First-principles data

elementary step CHCHCHCO* + O* → CCHCHCO* + OH* on Ru(0001)
functional: rev-vdW-DF2
remark: this method missed its lab check
activation barrier from reactants adsorbed at infinite separation: 1.48 eV

the reaction Mo(C6H6)(CO)3* + O* → Mo(C6H6)(CO)2* + CO2* on Mo(110)
functional: rev-vdW-DF2
remark: this method missed its lab check
activation barrier from reactants adsorbed at infinite separation: 2.38 eV